DFT results

Compound	Symmetry	Theory	Remark	Energy of mixing ΔE_mix (reference states: GeSi2O6 and SnSi2O6, both in space group C2) [meV atom⁻¹]
SnGeSi4O12	C2, no. 5	MS2	doubtful: it includes the strain energy of another functional's geometry	2.951